DFT-r2SCAN predicts that KCuZnS$_2$ (space group I$\bar{4}$m2) has a formation enthalpy of -0.91 eV atom⁻¹.
r2SCAN+rVV10 gives MnClF (space group P4/mmm) a formation enthalpy of -2.21 eV atom⁻¹.
r2SCAN+rVV10 predicts that PbI2 (space group Fm-3m) has a formation enthalpy of -0.62 eV atom⁻¹. In the lab, PbI2 (trigonal, P-3m1) shows a formation enthalpy of -175.5 kJ/mol (298 K).
DFT-PBE gives Cu2ZrGeS4 (space group P3m1) a formation enthalpy of -0.64 eV atom⁻¹.
r2SCAN+rVV10 predicts that YInF$_6$ (space group Amm2) has a formation enthalpy of -3.64 eV atom⁻¹.
DFT-r2SCAN gives CaCu$_4$Al (space group Cmmm) a formation enthalpy of -0.21 eV atom⁻¹.
DFT-r2SCAN gives YPd$_2$Al$_3$ (space group P6/mmm) a formation enthalpy of -0.90 eV atom⁻¹.
r2SCAN+rVV10 gives Zr2Ga2SiTe (space group Cmcm) a formation enthalpy of -0.71 eV atom⁻¹.
r2SCAN+rVV10 gives Mo2Zn3B2 (space group Cmmm) a formation enthalpy of -0.21 eV atom⁻¹.
DFT-r2SCAN gives MoRe2AlSi (space group I4mm) a formation enthalpy of -0.27 eV atom⁻¹.
DFT-r2SCAN predicts that ThCuP$_2$ (space group P4/nmm) has a formation enthalpy of -0.98 eV atom⁻¹.
r2SCAN+rVV10 gives Th$_2$COSe (space group P6$_3$mc) a formation enthalpy of -2.18 eV atom⁻¹.
DFT-r2SCAN predicts that Y$_2$CoGe$_2$ (space group C2/m) has a formation enthalpy of -0.77 eV atom⁻¹.
DFT-r2SCAN predicts that BaCu$_2$ (space group P6/mmm) has a formation enthalpy of 0.01 eV atom⁻¹.
DFT-r2SCAN predicts that Dy$_3$Ni$_2$IrZn$_3$ (space group P$\bar{6}$2m) has a formation enthalpy of -0.53 eV atom⁻¹.
BEEF-vdW predicts that Li$_3$Ba$_4$AlP$_2$ (space group R3m) has a formation enthalpy of -0.56 eV atom⁻¹.
DFT-r2SCAN gives La$_2$NiAl (space group Pm$\bar{3}$m) a formation enthalpy of -0.23 eV atom⁻¹.
DFT-r2SCAN gives NaTlCdF$_6$ (space group I4mm) a formation enthalpy of -2.38 eV atom⁻¹.
DFT-r2SCAN predicts that CaGaC3 (space group P6/mmm) has a formation enthalpy of -0.29 eV atom⁻¹.
DFT-r2SCAN predicts that Na$_2$Ca$_3$S$_4$ (space group R$\bar{3}$m) has a formation enthalpy of -2.02 eV atom⁻¹.
DFT-r2SCAN predicts that PaHg$_3$ (space group Fm$\bar{3}$m) has a formation enthalpy of 0.00 eV atom⁻¹.
r2SCAN+rVV10 predicts that CuThNSe (space group R$\bar{3}$m) has a formation enthalpy of -1.44 eV atom⁻¹.
DFT-r2SCAN gives LuHfF$_7$ (space group P2$_1$) a formation enthalpy of -4.21 eV atom⁻¹.
optB86b-vdW predicts that CsSb$_4$O$_6$I (space group P6/mmm) has a formation enthalpy of -1.41 eV atom⁻¹.